{"compound": "polar orthorhombic (Pca2_1) HfO2, Al on 3.12% of cation sites, Sc on 3.12% of cation sites, compensating O vacancies on 1.56% of O sites", "system": "zero external stress, single Hf30AlScO63 SQS cell, concerted ferroelectric switching by O migration across the cation layers via Pbcm", "method": "HSE06 on r2SCAN+rVV10 geometries", "remark": "not checked against measurements", "switching barrier [meV per formula unit]": 207.6}
{"compound": "polar orthorhombic (Pca21) Hf0.5Zr0.5O2 with uncompensated vacancies on 3.12% of the O sites", "system": "stress-free, one quasi-random Hf16Zr16O62 cell, lowest unconstrained path found for polarization reversal in 32 formula units", "method": "HSE06 on r2SCAN+rVV10 geometries", "remark": "not checked against measurements; a path that begins at a vacancy wasn't tried", "switching barrier [meV per formula unit]": 63.8}
{"compound": "polar orthorhombic (Pca21) Hf0.5Zr0.5O2 with Ti on 6.25% of the cation sites", "system": "ε = +2% (biaxial), (111) film, Hf15Zr15Ti2O64 SQS supercell, uniform P reversal, spacer and polar layers trading places", "method": "r2SCAN+rVV10", "remark": "not checked against measurements; another path to the same state is lower", "switching barrier [meV per formula unit]": 49.9}
{"compound": "polar orthorhombic (Pca21) Hf0.5Zr0.5O2 with Al on 6.25% of the cation sites and compensating vacancies on 1.56% of the O sites", "system": "biaxially strained (-2%) (001) film, single Hf15Zr15Al2O63 SQS, coherent polarization reversal through the tetragonal structure", "method": "r2SCAN meta-GGA", "remark": "not checked against measurements", "switching barrier [meV per formula unit]": 60.6, "energy of the reversed state relative to the start, with the dopants left in place [meV per formula unit]": 41.5, "spontaneous polarization (half the charge switched along c) [μC/cm²]": 49.8}